Task: estimate the r²SCAN+rVV10 result for the (11-20) surface of InAl4N2P3 (space group R3m) (5.5 Å film).
Answer: E_surf 1.06 J/m^2